Simulation summary

formula  symmetry  theory  result
CuGa2Pt5  No. 139  DFT-r2SCAN  shear modulus G 87.6 GPa; Young modulus 233 GPa
BiO3Ra  No. 221  DFT-r2SCAN  mean atomic volume 17.1 Å³ per atom